At the r2SCAN50 level, Mg2ZrTiO6 [R3] (1 + 1 superlattice) shows a calculated band gap of 8.9 eV.